Computed values

With r2SCAN on r2SCAN+rVV10 geometries, we obtain for a Co atom (bonded to 4 C, and to Ir of the surface) of intact adsorbed dicobalt hexacarbonyl tert-butylacetylene on bare Ir(111) (coverage 0.63 per nm²) (remark: partly dissociated, with a bond stretched by over 18%; at best metastable, as a reacted form is lower) a ground-state q_Bader(Co) of 0.56 e, a Bader atomic charge q(Co) in the core-hole final state, hole charge counted of 0.40 e and a ΔN_Bader of the adsorbate (core-hole state minus ground state, overestimates charge transfer) of 0.96.

Calculations on amorphous Y2O3 with one added Co atom (charge 0, mean over cells) with r2SCAN (remark: a learned potential made the glass) yield a Bader atomic charge of Co at the migration starting point of 0.14 e, a total magnetization at the starting point of the migration path of 1 μ_B, a distance from Co to its nearest atom at the start of migration of 1.84 Å and a distortion energy of the amorphous matrix in the initial state of migration of -1.25 eV.

Calculations on a surface Co atom (bonded to 7 Si, and to Ti of the adsorbate; 0.7 Å below the adsorbate-free surface's top heavy atom) beside intact adsorbed Ti(OMe)4 on clean Si-Co-Si trilayer-terminated CoSi2(111) (coverage 0.91 per nm²) with r2SCAN on r2SCAN+rVV10 geometries yield a ground-state q_Bader(Co) of -1.42 e and a Bader atomic charge q(Co) in the core-hole final state, hole charge counted of -1.12 e.

With r2SCAN, we obtain for amorphous MgSiO3 with one added Co atom (charge +1, mean over cells) (remark: a learned potential made the glass) a Bader atomic charge of Co at the migration starting point of 0.74 e, a total magnetization at the starting point of the migration path of 2 μ_B, a distance from Co to its nearest atom at the start of migration of 1.87 Å and a distortion energy of the amorphous matrix in the initial state of migration of 0.72 eV.

Calculations on a surface Co atom (bonded to H and 9 Co; level with the adsorbate-free surface's top heavy atom; one of 2 alike) beside the adsorbed product of the step AlHMe2 → AlMe2* + H* on adsorbate-free Co (0001) facet (coverage 1.19 per nm²) with r2SCAN on r2SCAN+rVV10 geometries (remark: the product may have lower forms) yield a ground-state q_Bader(Co) of 0.06 e, a Bader atomic charge q(Co) in the core-hole final state, hole charge counted of -0.05 e, a ground-state local spin moment of Co of 1.83 μ_B and a site-resolved Co spin moment after core-hole creation of 0.48 μ_B.

With r2SCAN, we obtain for amorphous TiSi2O6 with one added Co atom (charge 0, mean over cells) (remark: a learned potential made the glass; charge or spin leaves the guest in some cells) a Bader atomic charge of Co at the migration starting point of 0.72 e, a total magnetization at the starting point of the migration path of 1 μ_B, a distance from Co to its nearest atom at the start of migration of 1.88 Å and a distortion energy of the amorphous matrix in the initial state of migration of 1.56 eV.

Calculations on Co migration by the vacancy mechanism in TiSi2 (Fddd) (starting from Co on Si's site and a vacancy of Si, whose lowest pair has Co moved to Ti's site, axes a < b < c) with r2SCAN yield a net Bader charge of the Co atom in the transition state of -0.59 e, a m_Co at the TS of 1.30 μ_B, a relaxation volume ΔV_rel at the transition state of 0.6 Å³, a shortest Co-Si interatomic distance at the saddle point of 2.45 Å and a shortest Co-Ti interatomic distance at the saddle point of 2.50 Å.